We ran r²SCAN on double perovskite Sr$_{2}$CaTeO$_{6}$ and found that its bulk modulus is 121 GPa. When ScTiNi2Sn2 (P-4m2) is calculated with r²SCAN, the bulk modulus is 119 GPa. When PbCu$_{2}$O$_{2}$ (C2/c) is calculated with r2SCAN+U+rVV10, the bulk modulus is 63 GPa. When ScZr$_{2}$Te$_{4}$ (C2/m) is calculated with r2SCAN+rVV10, the bulk modulus is 60 GPa. When Sc$_{3}$ZrO (C2/m) is calculated with r²SCAN, the bulk modulus is 87 GPa. When V7Rh (Im-3m) is calculated with r²SCAN, the bulk modulus is 213 GPa. When ZrOSe (P213) is calculated with r²SCAN, the bulk modulus is 133 GPa. When Pd5Hg2In (I4/mmm) is calculated with r²SCAN, the bulk modulus is 143 GPa.